Task: estimate the HSE06 with r2SCAN's spin-orbit shift result for MgPSe3 on GaS.
Answer: theoretical lower sheet's gap 3.30 eV and theoretical upper sheet's gap 3.04 eV